Compound  Symmetry  Case  Functional  Remark  Result
Cd3Hg2S5  R3m, #160  -  r2SCAN meta-GGA  without LO-TO splitting  top optical phonon 293 cm-1
ZrTiSnS6  P3m1, #156  -1% [11-20] uniaxial strain  rVV10  doubtful: the cells may differ in a second way, such as a distortion that only some of them made, so their differences needn't come from the stated change  lowest optical phonon at the zone centre (negative if imaginary) 23.28 cm⁻¹
In5As3SO2  Pmm2  -  DFT (PBEsol)  -  volume 26.0 Å³/atom
TaSn3Se8  P2/m, #10  -  DFT-LDA  doubtful: it includes the strain energy of another functional's geometry  energy of formation -0.42 eV/atom